Computed values

HSE06 hybrid DFT run on SrNiRu₂O₈ [C2/m] finished: maximum absolute site-projected moment within Ni spheres = 1.63 Bohr magnetons, maximum absolute site-projected moment within Ru spheres = 0.78 Bohr magnetons, maximum absolute site-projected moment within O spheres = 0.21 Bohr magnetons
HSE06 hybrid DFT run on Rb(H₂S)(SH) [P1̄] finished: calculated E_g^dir = 4.77 eV, calculated E_g^SOC = 4.73 eV
r2SCAN+rVV10 run on K₂Cu₂NpTe₄ [C2/m] finished: E_f = -0.91 eV per atom
r2SCAN meta-GGA run on MoRh₂Cu [I4/mmm] finished: average interband ε₂ between 800 and 2500 nm = 42
r2SCAN shifted to the HSE06 gap run on FrRa₂Zn₂F₉ [R3m] finished: static refractive index n(0) = 1.59, clamped-ion dielectric permittivity ε(∞) = 2.53, refractive index at 589 nm = 1.60, Δn(λ → ∞) = 0.004, Δn at 589 nm = 0.005, Abbe's number = 89
r2SCAN+rVV10 run on ordered AlSb₀.₅As₀.₅ [P4̄m2] finished: electron effective mass m* = 0.22 m₀
r2SCAN meta-GGA run on AcPt₂Si₂ [P4/nmm] finished: reflection dip wavelength λ_dip = 450 nm, R_min at the reflectivity dip = 33 %
r2SCAN meta-GGA run on PdCuAs6 [C2/m] finished: cell volume per atom = 20.1 A^3/atom
r2SCAN+U run on Li4Nb3V3Sb2O16 [Cm] finished: energy above the ground-state hull = 134 meV atom⁻¹, crystallographic density D_x = 4.78 g/cc, formation energy per atom including spin-orbit coupling = -2.397 eV per atom
r2SCAN meta-GGA run on HfZrRh₂Sb₂ [Pm] finished: average partial charge on hafnium by Bader partitioning = 1.72 e, average partial charge on zirconium by Bader partitioning = 1.66 e, average partial charge on rhodium by Bader partitioning = -1.36 e, average partial charge on antimony by Bader partitioning = -0.33 e
r2SCAN + spin-orbit coupling run on Y₂MnGa₈ [P4/mmm] finished: magnetic anisotropy energy density = 0.082 MJ/m³, magnetocrystalline energy = 0.10 meV per magnetic atom
r2SCAN meta-GGA run on HfTa₅C₆ [C2/m] (remark: metallic, and in good metals electrons carry most of the heat) finished: ratio of bulk modulus to shear modulus = 1.43, v_l = 6.65 km s⁻¹, shear-wave speed c_s = 4.00 km s⁻¹, mean sound speed = 4.42 km s⁻¹, T_D = 587 K, theoretical minimum κ_L = 1.6 W/(m K)
r2SCAN meta-GGA run on Li3BiO4 [P42/mnm] finished: ratio of bulk modulus to shear modulus = 1.51, v_l = 5.33 km s⁻¹, shear-wave speed c_s = 3.16 km s⁻¹, mean sound speed = 3.50 km s⁻¹, T_D = 483 K, theoretical minimum κ_L = 1.4 W/(m K)
r2SCAN meta-GGA run on Y₃Mg₃RhCuAg [P6̄] finished: minimum Mg–Cu interatomic distance = 2.69 Å, minimum Y–Rh interatomic distance = 2.91 Å, minimum Mg–Ag interatomic distance = 2.93 Å
r2SCAN meta-GGA run on IrGa₄Al [I4/mcm] finished: minimum Ir–Al interatomic distance = 2.40 Å, minimum Ir–Ga interatomic distance = 2.67 Å
r2SCAN+rVV10 run on ZnGaSb₂ [I4̄2d] finished: lightness in the CIE L*a*b* color space = 53, a* coordinate in CIELAB color space = -9, CIELAB b* = -14, CIELAB chroma C* = 16
HSE06 hybrid DFT run on InMoS₂ [P6₃/mmc] finished: calculated VBM–CBM gap = 0.00 eV
r2SCAN meta-GGA run on MoFe2P12 [Pbcn] finished: electric field gradient V_zz at Mo = -6.71 ×10²¹ V/m², (V_xx − V_yy)/V_zz at the Mo site = 0.68, magnitude of e²qQ/h at the Mo site = 3.57 MHz, highest Mo NQR frequency = 0.995 MHz, electric field gradient V_zz at Fe = 2.87 ×10²¹ V/m², (V_xx − V_yy)/V_zz at the Fe site = 0.13
HSE06 hybrid DFT run on Rb₃Pb₂USe₆ [C2/m] finished: calculated VBM–CBM gap = 1.89 eV
r2SCAN meta-GGA run on Sr2AgGa2 [Amm2] finished: absorptive part of the interband relative permittivity at 0.5 eV = 44, absorptive part of the interband relative permittivity at 0.75 eV = 41, absorptive part of the interband relative permittivity at 1 eV = 36, absorptive part of the interband relative permittivity at 1.25 eV = 24, absorptive part of the interband relative permittivity at 1.5 eV = 14, absorptive part of the interband relative permittivity at 2 eV = 8.3
r2SCAN meta-GGA run on Ti6MoGa [P-6m2] finished: electronic density of states at the Fermi level N(E_F) = 0.94 per eV per atom
r2SCAN meta-GGA run on HoFeC₂ [Amm2] finished: average partial charge on holmium by Bader partitioning = 1.78 e, average partial charge on iron by Bader partitioning = 0.41 e, average partial charge on carbon by Bader partitioning = -1.09 e
r2SCAN+rVV10 run on NH₄PO₂N₂H₄ [P2₁/c] finished: shear modulus = 8.8 GPa, Young modulus = 23.7 GPa, Poisson's ratio = 0.35, crystallographic density D_x = 1.60 g/cc, bulk modulus under hydrostatic loading = 23.6 GPa, Ranganathan–Ostoja-Starzewski anisotropy index = 1.5
r2SCAN meta-GGA run on TlNbO(P₂O₇) [P2₁/c] finished: ratio of bulk modulus to shear modulus = 1.38, v_l = 3.90 km s⁻¹, shear-wave speed c_s = 2.37 km s⁻¹, mean sound speed = 2.62 km s⁻¹, T_D = 314 K, theoretical minimum κ_L = 0.78 W/(m K)